Calculated properties

Within PBEsol ΔSCF on r2SCAN+rVV10 geometries, a surface Hf atom (bonded to 6 O, and to N of the adsorbate; 1.5 Å below the adsorbate-free surface's top heavy atom) beside the adsorbed product of the step O-H* + O-Zr(C5H5)(NMe2)2* → (O)2Zr(C5H5)(NMe2)* + HNMe2 (earlier: ZrCp(NMe2)3 binds at O-H and loses NMe2 as HNMe2) on hydroxylated monoclinic HfO2(-111), with 2.3 terminal OH and 2.3 bridging OH per nm² (coverage 0.76 per nm²) (remark: its lab check passed, but had no case like this; its calibration, in a metal, may not carry over; the product may have lower forms; less sure for a transition metal in a compound) is found to have a Hf 4f7/2 BE (vs. E_vac of the adsorbate-free surface, one-point calibration to experiment) of 20.87 eV.